First-principles data

We ran r2SCAN+DMFT at 600 K with a fixed double counting, paramagnetic on LaCo4Ru [Cmmm, #65] (double counting: fixed, bands: r2scan, kelvin: 600) and found that its theoretical paramagnetic-phase band gap from dynamical mean-field theory is 0.0 eV, its DMFT long-time local moment along one axis in the paramagnetic state, maximum over sites is 0.66 μB and its largest single-axis instantaneous local moment from dynamical mean-field theory is 1.55 μB.
We ran r2SCAN+DMFT at 600 K with a fixed double counting, paramagnetic on Heusler Co2FeGe (double counting: fixed, bands: r2scan, kelvin: 600) and found that its theoretical paramagnetic-phase band gap from dynamical mean-field theory is 0.0 eV, its DMFT long-time local moment along one axis in the paramagnetic state, maximum over sites is 2.56 μB and its largest single-axis instantaneous local moment from dynamical mean-field theory is 2.76 μB.
We ran PBEsol+DMFT at 600 K with a fixed double counting, paramagnetic on V3WFe8Ga4 [Pm-3m] (double counting: fixed, bands: pbesol, kelvin: 600) and found that its theoretical paramagnetic-phase band gap from dynamical mean-field theory is 0.0 eV, its DMFT mass enhancement is 1.70, its Sommerfeld parameter γ per f.u. in dynamical mean-field theory (DMFT) is 52.6 mJ/(mol K²), its DMFT long-time local moment along one axis in the paramagnetic state, maximum over sites is 0.38 μB and its largest single-axis instantaneous local moment from dynamical mean-field theory is 1.79 μB.
When Ti2Co3RhIn2 [Pn-3m, #224] (double counting: fixed, bands: r2scan, kelvin: 600) is calculated with r2SCAN+DMFT at 600 K with a fixed double counting, paramagnetic, the theoretical paramagnetic-phase band gap from dynamical mean-field theory is 0.0 eV, the DMFT long-time local moment along one axis in the paramagnetic state, maximum over sites is 0.46 μB and the largest single-axis instantaneous local moment from dynamical mean-field theory is 1.55 μB.
When NbFeC2 [R-3m, #166] (double counting: fixed, bands: pbesol, kelvin: 600) is calculated with PBEsol+DMFT at 600 K with a fixed double counting, paramagnetic, the theoretical paramagnetic-phase band gap from dynamical mean-field theory is 0.0 eV, the DMFT mass enhancement is 1.40, the Sommerfeld parameter γ per f.u. in dynamical mean-field theory (DMFT) is 8.3 mJ/(mol K²), the DMFT long-time local moment along one axis in the paramagnetic state, maximum over sites is 0.40 μB and the largest single-axis instantaneous local moment from dynamical mean-field theory is 1.69 μB.
When Ti6Cr6SnGe5 [P-62m, #189] (double counting: fixed, bands: pbesol, kelvin: 600) is calculated with PBEsol+DMFT at 600 K with a fixed double counting, paramagnetic, the theoretical paramagnetic-phase band gap from dynamical mean-field theory is 0.0 eV, the DMFT mass enhancement is 3.05, the Sommerfeld parameter γ per f.u. in dynamical mean-field theory (DMFT) is 262.7 mJ/(mol K²), the long-time local moment from DMFT is 1.87 μB and the instantaneous local moment from dynamical mean-field theory is 2.73 μB.
We ran PBEsol+DMFT at 600 K with J = 0.1 eV and a fixed double counting, paramagnetic on KNbTe2 [R-3m, #166] (j: 0.1, double counting: fixed, bands: pbesol, kelvin: 600) and found that its theoretical paramagnetic-phase band gap from dynamical mean-field theory is 0.0 eV, its DMFT mass enhancement is 1.27, its Sommerfeld parameter γ per f.u. in dynamical mean-field theory (DMFT) is 6.8 mJ/(mol K²), its DMFT long-time local moment along one axis in the paramagnetic state, maximum over sites is 0.32 μB and its largest single-axis instantaneous local moment from dynamical mean-field theory is 1.68 μB.
When L12-ordered CoPd3 (double counting: fixed, kelvin: 600) is calculated with PBEsol+DMFT at 600 K with a fixed double counting, paramagnetic, the theoretical paramagnetic-phase band gap from dynamical mean-field theory is 0.0 eV, the DMFT long-time local moment along one axis in the paramagnetic state, maximum over sites is 1.90 μB and the largest single-axis instantaneous local moment from dynamical mean-field theory is 2.00 μB.
When ThMn3Au2 [P6/mmm, #191] (double counting: fixed, kelvin: 600) is calculated with r2SCAN+DMFT at 600 K with a fixed double counting, paramagnetic, the theoretical paramagnetic-phase band gap from dynamical mean-field theory is 0.0 eV, the DMFT long-time local moment along one axis in the paramagnetic state, maximum over sites is 3.39 μB and the largest single-axis instantaneous local moment from dynamical mean-field theory is 3.57 μB.
We ran r2SCAN+DMFT at 600 K with a fixed double counting, paramagnetic on LiNbFeAl [F-43m, #216] (double counting: fixed, bands: r2scan, kelvin: 600) and found that its theoretical paramagnetic-phase band gap from dynamical mean-field theory is 0.0 eV, its DMFT long-time local moment along one axis in the paramagnetic state, maximum over sites is 0.56 μB and its largest single-axis instantaneous local moment from dynamical mean-field theory is 1.76 μB.
When Fe2Rh [Pmma, #51] is calculated with r2SCAN+DMFT at 600 K with a fixed double counting, paramagnetic, the theoretical paramagnetic-phase band gap from dynamical mean-field theory is 0.0 eV, the largest single-axis instantaneous local moment from dynamical mean-field theory is 2.81 μB and the DMFT long-time local moment along one axis in the paramagnetic state, maximum over sites is 2.59 μB.
We ran PBEsol+DMFT at 600 K with a fixed double counting, paramagnetic on Ba3Fe4Zn2As4P2 [I4mm] and found that its theoretical paramagnetic-phase band gap from dynamical mean-field theory is 0.0 eV, its DMFT mass enhancement is 2.40, its Sommerfeld parameter γ per f.u. in dynamical mean-field theory (DMFT) is 46.9 mJ/(mol K²), its largest single-axis instantaneous local moment from dynamical mean-field theory is 2.26 μB and its DMFT long-time local moment along one axis in the paramagnetic state, maximum over sites is 1.50 μB.